Calculated properties

Crystal	Space group	Theory	Band-gap shift per unit pressure [meV/GPa]	Theoretical slope of Eg versus the natural logarithm of volume [eV]	Theoretical hydrostatic deformation potential of the lowest direct gap (dE/d ln V) [eV]	d ln μ/d ln V of the magnetic moment μ	Bulk modulus (K) [GPa]
Tl2CoBr4	P21/m	r2SCAN+U+rVV10	-163	2.76	2.44	0.03	17.0